Simulation summary

Q: What does a learned potential, quasi-harmonic to first order, on a structure that the potential relaxed and DFT didn't give for RhPSe (P2_13, No. 198)?
A: The thermal expansion along c at 300 K by a learned potential is 6.1 10⁻⁶/K.